{"compound": "chlorinated (-111) surface of monoclinic HfO2 with terminal and bridging Cl coverages of 2.3 and 6.9 nm⁻², respectively", "system": "reaction Cl* + Hf(NMe2)4 → NMe2* + HfCl(NMe2)3 (Hf(NMe2)4 = tetrakis(dimethylamido)hafnium), 1.31 nm² of surface per supercell", "method": "optB88-vdW//r2SCAN+rVV10", "remark": "not checked against measurements; includes the strain of a crowded layer", "reaction energy to the adsorbed products, relative to the separated reactants [eV]": -0.90, "net reaction energy with reactants and products at infinite separation [eV]": -0.11, "desorption energy of the gaseous by-product [eV]": 0.79}
{"compound": "bare (100) face of TiN", "system": "reaction [CHO2]* + Mo(CO)6 → [CHO2]Mo(CO)5* + CO at a full inhibitor layer of HCOOH (bound by HCOOH → CHO2* + ½ H2; 5.6 per nm²), less one molecule per cell,, 1.78 nm² of surface per supercell", "method": "rev-vdW-DF2//r2SCAN+rVV10", "remark": "not checked against measurements", "reaction energy to the adsorbed products, relative to the separated reactants [eV]": 0.50, "net reaction energy with reactants and products at infinite separation [eV]": 0.72}
{"compound": "α-cristobalite SiO2(101) with 4.9 NH2 per nm²", "system": "reaction N-H* + HfCp(NMe2)3 → N-Hf(NMe2)3* + CpH (HfCp(NMe2)3 = (cyclopentadienyl)tris(dimethylamido)hafnium), 1.63 nm² cell", "method": "HSE06-D3(BJ)//r2SCAN+rVV10", "remark": "not checked against measurements; the slab has a lower form; the surface is metastable, as it has a lower form", "reaction energy to the adsorbed products, relative to the separated reactants [eV]": -0.45, "net reaction energy with reactants and products at infinite separation [eV]": 0.01, "desorption energy of the gaseous by-product [eV]": 0.46}
{"compound": "pristine Cu(111)", "system": "reaction C12H28NSi* + H2 → SiMe2(nOct)(NMe2) + H* at a full inhibitor layer of (dimethylamino)dimethyl(octyl)silane (bound by SiMe2(nOct)(NMe2) → SiC12H28N* + ½ H2; 1.3 per nm²), 1.48 nm² of surface per supercell", "method": "rev-vdW-DF2//r2SCAN+rVV10", "remark": "r2SCAN+rVV10 missed its lab check on layers' densities and losses", "reaction energy to the adsorbed products, relative to the separated reactants [eV]": -0.85, "net reaction energy with reactants and products at infinite separation [eV]": 0.48, "desorption energy of the gaseous by-product [eV]": 1.33}